Computed values

When BaReF6 (R-3) is calculated with DFT (PBEsol), the D$_{calc}$ is 3.930 g/cm^3, the average distance from each atom to its closest neighbor is 2.031 Å, the unit-cell parameter a is 6.394 Å, the unit cell dimension c is 15.66 Å and the average distance from the Ba site to its 6 nearest neighbors is 2.567 Å.
When Ag2BiGaSe4 (C2/m) is calculated with r2SCAN meta-GGA, the D$_{calc}$ is 7.477 g/cm^3, the average distance from each atom to its closest neighbor is 2.754 Å, the unit-cell parameter a is 13.34 Å, the lattice constant b is 3.955 Å, the unit cell dimension c is 6.946 Å and the conventional unit cell angle β is 100.8 °.